DFT results

Q: What does r²SCAN give for Y36Mo5TeO72 (P-1)?
A: The formation enthalpy is -3.53 eV atom⁻¹.

Task: estimate the r²SCAN result for Gd2NCl3 (P-1).
Answer: formation enthalpy -2.42 eV atom⁻¹

Q: What does r²SCAN give for Sc3ReO (Pm-3m)?
A: The formation enthalpy is -1.28 eV atom⁻¹.

Task: estimate the r²SCAN result for FeBe8Si7As12P4 (P1).
Answer: formation enthalpy -0.28 eV atom⁻¹

Q: What does r²SCAN+rVV10 give for AgCuCdSiS4 (I-4)?
A: The formation enthalpy is -0.59 eV atom⁻¹.

Task: estimate the r²SCAN result for Ag3VO4 (I-42m).
Answer: formation enthalpy -1.24 eV atom⁻¹

Task: estimate the r²SCAN result for Y2CoNi5 (R3m).
Answer: formation enthalpy -0.28 eV atom⁻¹

Q: What does r²SCAN give for Y3InO6 (R-3)?
A: The formation enthalpy is -3.36 eV atom⁻¹.

Q: What does r²SCAN give for CaNi4Zn (P-6m2)?
A: The formation enthalpy is -0.17 eV atom⁻¹.

Q: What does r²SCAN give for Sr8Y3Cu8Nb4SiO32 (P1)?
A: The formation enthalpy is -2.52 eV atom⁻¹.

Task: estimate the r²SCAN result for Mo8BC7 (Fm-3m) (no spin).
Answer: formation enthalpy 0.11 eV atom⁻¹

Q: What does r²SCAN give for ThIrH3 (P21/m)?
A: The formation enthalpy is -0.61 eV atom⁻¹.

Q: What does HSEsol give for CaMg3Cd12Te16 (I-43m)?
A: The formation enthalpy is -0.69 eV atom⁻¹.

Q: What does r²SCAN give for MnFe64Si63 (Pm-3m) (no spin)?
A: The formation enthalpy is -0.26 eV atom⁻¹.

Q: What does r²SCAN+rVV10 give for ZnBe4Te5 (I-4)?
A: The formation enthalpy is -0.47 eV atom⁻¹.

Q: What does r²SCAN give for Hf24Ta24N24Cl (Fmm2) (no spin)?
A: The formation enthalpy is -1.17 eV atom⁻¹.

Task: estimate the r²SCAN result for Sr6Co4O13 (Cmmm).
Answer: formation enthalpy -2.22 eV atom⁻¹

Q: What does r²SCAN give for HfTi2N (C2221)?
A: The formation enthalpy is -1.07 eV atom⁻¹.

Q: What does r²SCAN give for Al8Sn (I4/mmm)?
A: The formation enthalpy is 0.11 eV atom⁻¹.

Task: estimate the r²SCAN result for In8Mo12O47 (P1).
Answer: formation enthalpy -2.01 eV atom⁻¹

Q: What does r²SCAN give for Ti6N5 (C2/m)?
A: The formation enthalpy is -1.85 eV atom⁻¹.

Q: What does r²SCAN+rVV10 give for Sn3Te2Se (P-3m1)?
A: The formation enthalpy is -0.33 eV atom⁻¹.

Task: estimate the HSE06+D3 result for ZnNiC8O8N12H20Cl4 (P-1) (no spin).
Answer: formation enthalpy -0.69 eV atom⁻¹

Task: estimate the r²SCAN result for YRhSi2 (Cmcm).
Answer: formation enthalpy -0.99 eV atom⁻¹

Task: estimate the r²SCAN result for Hf36CSe18 (P3m1) (no spin).
Answer: formation enthalpy -0.92 eV atom⁻¹

Q: What does r²SCAN give for YNiBiO (P4/nmm)?
A: The formation enthalpy is -1.67 eV atom⁻¹.

Q: What does r²SCAN0 give for Cs3PrO3 (C2/m)?
A: The formation enthalpy is -1.94 eV atom⁻¹.

Task: estimate the r²SCAN+rVV10 result for Ba2CdSe3 (Pnma).
Answer: formation enthalpy -1.87 eV atom⁻¹

Task: estimate the r²SCAN result for LuNi2Ge2 (I4/mmm).
Answer: formation enthalpy -0.65 eV atom⁻¹

Q: What does r²SCAN give for RbAu3Ge2 (Pmmn)?
A: The formation enthalpy is -0.22 eV atom⁻¹.

Q: What does r²SCAN give for orthorhombic Cr2B?
A: The formation enthalpy is -0.22 eV atom⁻¹.

Task: estimate the r²SCAN result for Mg4Al6O12Te (I-43m).
Answer: formation enthalpy -3.05 eV atom⁻¹